{"compound": "gas-phase abstraction from MoI4 by atomic hydrogen to form MoI3 and HI", "method": "PBE0-D3(BJ)//ωB97X-D3(BJ)", "remark": "the same calculation in ωB97M-V missed its lab check on transition metals' reaction enthalpies", "ΔH of reaction at 298 K [kJ mol⁻¹]": -65.2}
{"compound": "the aqueous cleavage of the Si-N bond of Si(NHSiH3)2F-NHSiH3 (a cluster model of silicon nitride) by water (helped by H2SO4)", "system": "3 further explicit waters, etchant at 1 mol/L, its parts already together, associative path", "method": "ωB97M-V/SMD//B3LYP-D4", "remark": "this method missed its lab check", "electronic energy of the reactant complex relative to the isolated reactants [kJ mol⁻¹]": -28.7, "electronic energy ΔE of the first intermediate (an adduct) with the separated reactants as zero [kJ mol⁻¹]": -70.1, "second-step (H transfer) transition-state electronic energy relative to the reactants at infinite separation [kJ mol⁻¹]": -42.3, "ΔE_el(separated reactants → adduct IM2) [kJ mol⁻¹]": -66.8, "electronic energy at the third saddle point (forming Si···O bond) with the separated reactants taken as zero [kJ mol⁻¹]": -49.5, "ΔE(IM3, adduct) relative to separated reactants [kJ mol⁻¹]": -97.1}
{"compound": "bare Rh(111) facet", "system": "reaction H2O → OH* + H* (dissociative adsorption), 0.99 nm² cell", "method": "transition-state theory on rev-vdW-DF2//r2SCAN+rVV10", "remark": "r2SCAN+rVV10 missed its lab check on barriers; its electronic state is in doubt; r2SCAN+rVV10's magnetism here may be an artefact", "decadic logarithm of the rate per available site in 1/s, from the gas phase over the barrier, at 1 Torr and 100 °C": -1.1, "decadic logarithm of the rate per available site in 1/s, from the gas phase over the barrier, at 1 Torr and 200 °C": -0.3, "decadic logarithm of the rate per available site in 1/s, from the gas phase over the barrier, at 1 Torr and 300 °C": 0.3, "decadic logarithm of the rate per available site in 1/s, from the gas phase over the barrier, at 1 Torr and 400 °C": 0.7, "log10 of the rate constant in s⁻¹ from the adsorbed state at 100 °C": 2.6, "log10 of the rate constant in s⁻¹ from the adsorbed state at 200 °C": 4.6}
{"compound": "VN", "space_group": "P-6m2", "system": "neutral N vacancy defect", "method": "r2SCAN", "remark": "not checked against measurements", "formation energy with the chemical potential set by N2 [eV]": 3.87}
{"compound": "oxidative addition (OA) saddle point of the gas-phase reaction CuCl + HI → CuHClI", "system": "triplet path", "method": "ωB97X-D3(BJ)", "bond-breaking I···H distance [angstrom]": 1.65, "MBO(I–H) for the breaking bond": 0.84, "forming Cu–I bond length [angstrom]": 2.82, "BO_Mayer(Cu–I) of the forming bond": 0.41, "forming Cu–H bond length [angstrom]": 2.23, "BO_Mayer(Cu–H) of the forming bond": 0.16}
{"compound": "amorphous In-Ga-Zn oxide (In:Ga:Zn = 10:1:1)", "system": "In atom (bonded to 5 O; 2.56 Å from the defect) at an O vacancy (charge +2; the missing O was bonded to 3 In; nearest metals In at 1.9 Å, In at 2.2 Å, In at 2.6 Å, In at 3.5 Å and In at 3.7 Å)", "method": "r2SCAN", "remark": "not checked against measurements; a learned potential made the glass; the structure isn't a minimum in HSE06; includes a lasting rearrangement of the glass; without the cell's charged background, about 0.2 eV higher per unit of positive charge; with the core hole its sign may differ", "In 1s XPS binding energy shift (initial-state approximation) referenced to the mean of all In sites in the defect-free film [eV]": -0.08, "initial-state In 1s core-level binding energy shift relative to the same atom in the defect-free structure [eV]": 0.42}
{"compound": "m-HfO2", "system": "Cu replacing Hf, net spin 2 μB at charge -1 and 1 μB at charge -2, in a metastable form at charge -1", "method": "HSE06", "remark": "the host also self-traps holes; such energies were too low in their lab check", "vertical photoionization energy for hole emission from charge state -1 [eV]": 2.74}
{"compound": "a rearranged form of amorphous Al2O3 with OH, after adsorbing 0.9 HCl per nm²", "system": "1.11 nm² cell", "method": "r2SCAN+rVV10", "remark": "a rebuilt layer, which a real surface needn't reach; from a provisional projection; one patch of a glass that a learned potential made", "initial mean ICOHP of intact O–Al backbonds, surface O later bonded to 1 added H [eV]": -5.24, "ICOHP_avg,after of retained O–Al back bonds for surface O coordinated by 1 added H [eV]": -5.07}